DFT results

## hexagonal Na6SiTe in P-6m2
PET-OMat-S (machine-learned potential) results
formation energy from the elements: -0.27 eV/atom